uncharged aqueous species [Zr(C9H6NO)(OH)3(H2O)], distorted octahedral, singlet, ligand bound by 1 phenolic O and 1 ring N; ligand, in any protonation state: 8-hydroxyquinolinate
functional: B3LYP-D4/C-PCM with no outer waters
Zr–phenolic O bond length: 2.111 Å
bond distance from Zr to the endocyclic N atom of the ligand: 2.417 Å
length of the shortest Zr–OH bond: 2.005 Å
longest Zr–OH bond length: 2.021 Å
Zr–O(water) bond distance: 2.376 Å